First-principles data

Within r2SCAN+rVV10, MoOCl2 (C2/m, monoclinic) is found to have a shear modulus G of 36 GPa and a Young's modulus of 87 GPa. Y3ScO6 (R-3, rhombohedral) (compare: mixture) was studied in BEEF-vdW against the same mixture relaxed again, where its BEEF-vdW energy relative to the mixture of competing phases equals -3 meV atom⁻¹. orthorhombic-I HfO2 (Pbca, orthorhombic) was studied in DFT (r2SCAN), where its formation enthalpy equals -3.8 eV atom⁻¹. As measured, HfO2 (phase not stated) has a formation enthalpy of -1113.7 kJ/mol. Within DFT (r2SCAN), Y2Si (I4/mmm) is found to have a formation enthalpy of -0.5 eV atom⁻¹. Hf2TiN4 (P63/mmc, hexagonal) was studied in DFT (r2SCAN), where its density ρ equals 9.24 g/cm^3 and its cohesive energy equals 7.01 eV atom⁻¹. Nb5B3 (P-1, triclinic) was studied in DFT (r2SCAN), where its volume equals 13 Å³/atom. Within r2SCAN+rVV10, ScVMoO7 (P-1) is found to have a density ρ of 3.34 g/cm^3, a decomposition energy (negative if stable) of 24 meV atom⁻¹ and a cohesive energy of 6.23 eV atom⁻¹. Within r2SCAN+rVV10, IrI2Br2 (P-1, triclinic) is found to have a volume of 33 Å³/atom. Ba2AuBi (Fm-3m, cubic) was studied in r2SCAN+rVV10, where its volume equals 35 Å³/atom. Within r2SCAN+rVV10, ZrCO4 (C2, monoclinic) is found to have a formation enthalpy of -2.5 eV atom⁻¹. CaMnTiN3 (C2/m, monoclinic) was studied in r2SCAN+U, where its density ρ equals 4.34 g/cm^3 and its decomposition energy (negative if stable) equals 9 meV atom⁻¹. Within r2SCAN+U, Ni3GeO5 (R-3m, rhombohedral) is found to have a volume of 10 Å³/atom.